First-principles data

B4 ZnO, C on the O site, charge 0, spin 1, about C1 symmetry, nucleus: Zn with 3 O at 1.96 to 1.98 Å and 1 C at 2.05 Å, 2.05 Å from the atom with the most spin
functional: HSE06
remark: the isotropic part lacks core polarization
⁶⁷Zn isotropic hyperfine interaction A_iso: 24.4 MHz
axial hyperfine parameter b(⁶⁷Zn) (where A∥ = a + 2b): 5.25 MHz

InGaZnO4 (space group P2/m, #10), missing In atom, Ga and Zn ordered in rows, charge -2, spin 1/2, on the In site with 6 O at a mean 2.19 Å, about Cs symmetry, nucleus: Zn with 5 O at 1.96 to 2.21 Å, 2.02 Å from the atom with the most spin
functional: PBEsol on HSE06 geometries
remark: the isotropic part lacks core polarization
⁶⁷Zn isotropic hyperfine interaction A_iso: -20.4 MHz
axial hyperfine parameter b(⁶⁷Zn) (where A∥ = a + 2b): 4.96 MHz